Simulation summary

monoclinic ZrO2 (space group P21/c), +0.8% biaxial strain in the (100) plane | PET-MAD-S 1.6 (machine-learned potential) | strain energy Es 1.738 meV/atom | average in-plane stress (tensile positive) 2.911 GPa
ordered SnS0.125Te0.875 (space group Pmmm), -3% (100) biaxial strain, out-of-plane dimension fixed | PET-OMAD-S (machine-learned potential) | strain energy Es 19.43 meV/atom | average in-plane stress (tensile positive) -3.603 GPa
ordered Ta0.5Nb0.5O2 (space group P-42_1m), under +1.5% shear between [001] and [100] | MACE-MPA-0 (machine-learned potential) | strain energy Es 0.592 meV/atom | shear stress σs 1.038 GPa
Al3AsSb2 (space group P3m1), -1% equibiaxial strain in (10-10) | PET-OMAD-S (machine-learned potential) | strain energy Es 1.858 meV/atom | average in-plane stress (tensile positive) -1.106 GPa
ordered HgSe0.4Te0.6 (space group C2), -1.5% equibiaxial strain in (001) | SevenNet-0 (machine-learned potential) | strain energy Es 1.455 meV/atom | average in-plane stress (tensile positive) -0.448 GPa
PbSb2O6 (space group P-31m), +1.5% biaxial strain in the (11-20) plane, other dimensions held | PET-MAD-S 1.6 (machine-learned potential) | strain energy Es 4.680 meV/atom | average in-plane stress (tensile positive) 3.235 GPa
Bi4Te2Se (space group R-3m), +0.8% uniaxial strain along [1-100] | PET-OMAD-S+D3(BJ) (machine-learned potential) | strain energy Es 0.078 meV/atom | tension-positive uniaxial stress 0.058 GPa
ordered Sn0.0625Si0.4375Ge0.5 (space group Cm), +1.2% equibiaxial strain in (100) | GGA-PBE | strain energy Es 3.328 meV/atom | average in-plane stress (tensile positive) 1.922 GPa
O4TiW (space group Cmmm), +2% (010) biaxial strain, out-of-plane dimension fixed | GGA-PBE (remark: doubtful) | strain energy Es 16.71 meV/atom
InBi (space group F-43m), -2.4% biaxial strain in the (110) plane | PET-OMat-S (machine-learned potential) | strain energy Es 7.261 meV/atom | average in-plane stress (tensile positive) -1.345 GPa
Sc2Ge2Te5 (space group P-3m1), -1.2% uniaxial strain along [0001] | rev-vdW-DF2 | strain energy Es 0.653 meV/atom | tension-positive uniaxial stress -0.593 GPa
GaAlPSb (space group I212121), +3.6% shear strain between [100] and [001] | SevenNet-0+D3(BJ) (machine-learned potential) | strain energy Es 2.474 meV/atom | shear stress σs 0.911 GPa
Ir2TiZn (space group Fm-3m), -2.4% equibiaxial strain in (111) | r²SCAN | strain energy Es 26.15 meV/atom | average in-plane stress (tensile positive) -12.85 GPa
ordered Cd0.5Hg0.5Se (space group P3m1), -4.5% equibiaxial strain in (11-20) | PET-MAD-S 1.6 (machine-learned potential) | strain energy Es 20.50 meV/atom | average in-plane stress (tensile positive) -2.255 GPa
BiMg3Sb (space group P3m1), +1.6% equibiaxial strain in (0001) | MACE-MPA-0 (machine-learned potential) | strain energy Es 3.040 meV/atom | average in-plane stress (tensile positive) 1.064 GPa
ordered In0.5Ga0.5S0.5Se0.5 (space group P3m1), +3.6% (0001) biaxial strain, out-of-plane dimension fixed | MACE-MPA-0+D3(BJ) (machine-learned potential) | strain energy Es 20.90 meV/atom | average in-plane stress (tensile positive) 3.333 GPa